First-principles data

According to r²SCAN, Si: the Si(001) surface with 3 O and 2 Si added, structure e4b4a0 has an energy from the start of -0.55 eV.
According to r²SCAN, HfO2: polar orthorhombic HfO2 with 2 La and 2 H added, and 2 Hf and 1 O removed, in charge state −2, structure aad345 has an energy from the start of -0.76 eV.
According to PBEsol, AlN: AlN with 1 Sc and 2 H added, and 1 Al removed, in charge state +2, structure 3d8825 has an energy from the start of -0.75 eV.
According to PBEsol, SiO2: α-quartz with 1 C, 2 O and 1 H added, and 1 Si removed, in charge state +1, structure f70406 has an energy from the start of 0.02 eV.
According to PBEsol, Al2O3: α-Al2O3 with 1 Cl and 1 N added, and 3 O removed, structure a83b89 has an energy from the start of -0.26 eV.
At the PBEsol level, Ru: the Ru(0001) surface with 3 N and 3 H added, and 1 Ru removed, structure ed2f82 shows an energy from the start of 0.04 eV.
According to r²SCAN, GaN: the GaN(10−10) surface with 2 O and 1 H added, and 1 N removed, structure b116f8 has an energy from the start of -0.53 eV.
According to r²SCAN, InP: InP with 1 Mg, 1 P and 1 Zn added, and 2 In removed, in charge state −1, structure 530a22 has an energy from the start of -0.56 eV.
According to PBEsol, MoSe2: monolayer MoSe2 with 1 F, 1 Mo and 1 O added, and 1 Se removed, structure b09660 has an energy from the start of 0.68 eV.
At the PBEsol level, Cu: the Cu(111) surface with 2 C and 3 O added, structure 61c202 shows an energy from the start of 1.68 eV.
At the r²SCAN level, MoS2: monolayer MoS2 with 3 O added, structure 8e96b4 shows an energy from the start of -1.19 eV.